* Cs2HgClBr3 (space group Immm), (100) surface, 10.9 Å film: HSE calculated band gap 2.33 eV
* BaRh<sub>2</sub>Zn (space group R3m, no. 160), (11-20) surface, 10.9 Å thick: HISS+SOC calculated band gap 0.00 eV
* AgHS (space group Ama2, no. 40), (110) surface, 10.8 Å thick: HSE calculated band gap 2.60 eV
* LaScPt<sub>2</sub>Zn (space group I-4m2, no. 119): r²SCAN calculated band gap 0.00 eV
* PdP2S6 (space group C2): HSE06+D3 calculated band gap 1.38 eV
* CaZnSi (space group P6<sub>3</sub>/mmc, no. 194), (11-20) surface, 4.2 Å thick: HSE calculated band gap 0.58 eV
* Mg<sub>5</sub>Rh<sub>6</sub>Te (space group Cmmm, no. 65), (010) surface, 6.6 Å thick: BEEF-vdW calculated band gap 0.00 eV
* Ge<sub>2</sub>SeTe (space group R3m, no. 160), 2D sheet, number of layers: 1: HSEsol calculated band gap 1.00 eV
* wolframite-type ferrous molybdate (space group P2/c, no. 13), (001) surface, 7.3 Å thick: HSE (remark: doubtful: the cells may be in different spin or electronic states, so their differences needn't come from the stated change) calculated band gap 1.26 eV
* Zr<sub>2</sub>Ag<sub>4</sub>Zn<sub>3</sub> (space group Fmmm, no. 69), (001) surface, 13.4 Å thick: r²SCAN calculated band gap 0.00 eV
* In<sub>3</sub>GaAl<sub>2</sub>N<sub>6</sub> (space group C2, no. 5), (100) surface, 5.0 Å thick: MS0 calculated band gap 0.98 eV
* BaAgBi (space group P-6m2), (11-20) surface, 4.9 Å film: GGA-PBEsol calculated band gap 0.28 eV
* Ir<sub>4</sub>BiSb<sub>3</sub>Se<sub>4</sub> (space group R3, no. 146): HSEsol calculated band gap 1.55 eV
* SrCaAg (space group C2/m, no. 12), (001) surface, 14.5 Å thick: MS-PBEl calculated band gap 0.00 eV
* HfTi<sub>2</sub>SiO<sub>8</sub> (space group Cmm2, no. 35), (010) surface, 9.7 Å thick: HISS+SOC calculated band gap 3.48 eV
* CrPO<sub>5</sub> (space group P4/n, no. 85), 2D sheet, number of layers: 1: rVV10 calculated band gap 1.46 eV